## Ni3Rh2Ir2 [C2/m]
r2SCAN results
Drude plasma energy ħΩ_p: 4.29 eV
root-mean-square Fermi velocity: 2.86 ×10⁵ m/s
ρ0λ product: 8.76 ×10⁻¹⁶ Ω m²
lowest plasma frequency ωp: 3.80 eV
Drude plasma energy (maximum over directions): 4.54 eV
electrical resistivity times electron mean free path (ρ·λ) for transport along the best axis: 7.88 ×10⁻¹⁶ Ω m²

## MnNi4Au [F-43m]
r2SCAN results
Drude plasma energy ħΩ_p: 4.77 eV
root-mean-square Fermi velocity: 3.51 ×10⁵ m/s
ρ0λ product: 10.4 ×10⁻¹⁶ Ω m²
transport spin polarization: 57 %

## KThCu2P2 [P-3m1]
r2SCAN results
Drude plasma energy ħΩ_p: 2.53 eV
root-mean-square Fermi velocity: 3.73 ×10⁵ m/s
ρ0λ product: 30.2 ×10⁻¹⁶ Ω m²
lowest plasma frequency ωp: 0.71 eV
Drude plasma energy (maximum over directions): 3.06 eV
electrical resistivity times electron mean free path (ρ·λ) for transport along the best axis: 20.9 ×10⁻¹⁶ Ω m²

## Tl5PaS4 [C2/m]
r2SCAN+rVV10 results
Drude plasma energy ħΩ_p: 1.58 eV
root-mean-square Fermi velocity: 3.52 ×10⁵ m/s
ρ0λ product: 77.8 ×10⁻¹⁶ Ω m²
lowest plasma frequency ωp: 0.84 eV
Drude plasma energy (maximum over directions): 2.22 eV
electrical resistivity times electron mean free path (ρ·λ) for transport along the best axis: 46.5 ×10⁻¹⁶ Ω m²

## Y4GeBi2 [I-42d]
r2SCAN+rVV10 results
Drude plasma energy ħΩ_p: 1.61 eV
root-mean-square Fermi velocity: 2.89 ×10⁵ m/s
ρ0λ product: 58.1 ×10⁻¹⁶ Ω m²
lowest plasma frequency ωp: 1.56 eV
Drude plasma energy (maximum over directions): 1.63 eV
electrical resistivity times electron mean free path (ρ·λ) for transport along the best axis: 54.7 ×10⁻¹⁶ Ω m²

## HfRhPdGa [I-4m2]
r2SCAN results
Drude plasma energy ħΩ_p: 1.71 eV
root-mean-square Fermi velocity: 3.57 ×10⁵ m/s
ρ0λ product: 66.0 ×10⁻¹⁶ Ω m²
lowest plasma frequency ωp: 1.55 eV
Drude plasma energy (maximum over directions): 2.00 eV
electrical resistivity times electron mean free path (ρ·λ) for transport along the best axis: 46.3 ×10⁻¹⁶ Ω m²

## FeRh2 [P-3m1]
r2SCAN results
Drude plasma energy ħΩ_p: 5.61 eV
root-mean-square Fermi velocity: 3.81 ×10⁵ m/s
ρ0λ product: 6.82 ×10⁻¹⁶ Ω m²
lowest plasma frequency ωp: 2.81 eV
Drude plasma energy (maximum over directions): 6.58 eV
electrical resistivity times electron mean free path (ρ·λ) for transport along the best axis: 5.23 ×10⁻¹⁶ Ω m²

## Ni8CuB2 [C2/m]
r2SCAN results
Drude plasma energy ħΩ_p: 3.27 eV
root-mean-square Fermi velocity: 2.02 ×10⁵ m/s
ρ0λ product: 11.2 ×10⁻¹⁶ Ω m²
lowest plasma frequency ωp: 2.94 eV
Drude plasma energy (maximum over directions): 3.48 eV
electrical resistivity times electron mean free path (ρ·λ) for transport along the best axis: 10.3 ×10⁻¹⁶ Ω m²

## Zr2Ir5Si3 [Cmc2_1]
r2SCAN results
Drude plasma energy ħΩ_p: 2.06 eV
root-mean-square Fermi velocity: 2.65 ×10⁵ m/s
ρ0λ product: 33.3 ×10⁻¹⁶ Ω m²
lowest plasma frequency ωp: 1.40 eV
Drude plasma energy (maximum over directions): 2.41 eV
electrical resistivity times electron mean free path (ρ·λ) for transport along the best axis: 23.6 ×10⁻¹⁶ Ω m²

## NbPd6Ag [P4/mmm]
r2SCAN results
Drude plasma energy ħΩ_p: 4.36 eV
root-mean-square Fermi velocity: 4.27 ×10⁵ m/s
ρ0λ product: 12.9 ×10⁻¹⁶ Ω m²
lowest plasma frequency ωp: 3.10 eV
Drude plasma energy (maximum over directions): 4.87 eV
electrical resistivity times electron mean free path (ρ·λ) for transport along the best axis: 11.2 ×10⁻¹⁶ Ω m²

## ScHf5Fe6 [Immm]
r2SCAN results
Drude plasma energy ħΩ_p: 3.97 eV
root-mean-square Fermi velocity: 6.96 ×10⁵ m/s
ρ0λ product: 21.9 ×10⁻¹⁶ Ω m²
lowest plasma frequency ωp: 3.78 eV
Drude plasma energy (maximum over directions): 4.07 eV
electrical resistivity times electron mean free path (ρ·λ) for transport along the best axis: 20.6 ×10⁻¹⁶ Ω m²

## cubic Laves phase EuAl2
r2SCAN results
Drude plasma energy ħΩ_p: 3.45 eV
root-mean-square Fermi velocity: 3.65 ×10⁵ m/s
ρ0λ product: 16.0 ×10⁻¹⁶ Ω m²

## Zr2NiAu3Al2 [P3m1]
r2SCAN results
Drude plasma energy ħΩ_p: 2.98 eV
root-mean-square Fermi velocity: 3.76 ×10⁵ m/s
ρ0λ product: 23.0 ×10⁻¹⁶ Ω m²
lowest plasma frequency ωp: 1.77 eV
Drude plasma energy (maximum over directions): 3.43 eV
electrical resistivity times electron mean free path (ρ·λ) for transport along the best axis: 18.3 ×10⁻¹⁶ Ω m²

## La2ZnRhO6 [R-3]
r2SCAN results
Drude plasma energy ħΩ_p: 0.30 eV
root-mean-square Fermi velocity: 0.75 ×10⁵ m/s
ρ0λ product: 446 ×10⁻¹⁶ Ω m²
lowest plasma frequency ωp: 0.29 eV
Drude plasma energy (maximum over directions): 0.31 eV
electrical resistivity times electron mean free path (ρ·λ) for transport along the best axis: 433 ×10⁻¹⁶ Ω m²

## SrCaZn2Sn2 [P-3m1]
r2SCAN results
Drude plasma energy ħΩ_p: 1.39 eV
root-mean-square Fermi velocity: 4.36 ×10⁵ m/s
ρ0λ product: 134 ×10⁻¹⁶ Ω m²
lowest plasma frequency ωp: 0.67 eV
Drude plasma energy (maximum over directions): 1.64 eV
electrical resistivity times electron mean free path (ρ·λ) for transport along the best axis: 102 ×10⁻¹⁶ Ω m²

## Zr5Sn2Si2 [Cmce]
r2SCAN results
Drude plasma energy ħΩ_p: 2.79 eV
root-mean-square Fermi velocity: 3.27 ×10⁵ m/s
ρ0λ product: 21.8 ×10⁻¹⁶ Ω m²
lowest plasma frequency ωp: 1.93 eV
Drude plasma energy (maximum over directions): 3.13 eV
electrical resistivity times electron mean free path (ρ·λ) for transport along the best axis: 17.3 ×10⁻¹⁶ Ω m²